First-principles data

rev-vdW-DF2//r2SCAN+rVV10 gives the reaction Si-H* + ZrCp(NMe2)3 → Si-Zr(C5H5)(NMe2)2* + HNMe2 (ligand exchange on a hydrogen-ended surface) on dimerized Si(100)-(2×1), θ(H) = 1 ML, one H on every dimer atom (periodic surface cell, 1.18 nm²) (remark: not checked against measurements) an energy of adsorption before reaction, with negative values for bound states of -0.65 eV, an energy of the separated products relative to the separated reactants of -0.22 eV, a reaction energy from separated reactants to adsorbed products, before desorption of -0.55 eV and a product desorption energy of 0.32 eV.
HSE06-D3(BJ)//r2SCAN+rVV10 with a CCSD(T) cluster correction gives the reaction O-SiH3* + NH2 → O-SiH2* + NH3 (hydrogen abstraction by a radical; following O-H* + SiH3(NiPr2) → O-SiH3* + HNiPr2; the grafted Si is bonded to one O of the surface) on α-cristobalite SiO2(101) with 4.9 single silanols per nm² (1.63 nm² cell) (remark: not checked against measurements; no other adsorption site was searched) an energy change on reactant adsorption (adsorbed minus separated) of -0.46 eV.